Computed values

Task: estimate the LAK on r²SCAN geometries result for an In atom (bonded to 6 O at 2.04 to 2.53 Å) in amorphous form of InGaZnO4 (defect-free, quenched sample 8) (remark: such values missed their lab check, which had only other elements; a learned potential made the glass).
Answer: ¹¹⁵In quadrupolar coupling constant C_Q -238 MHz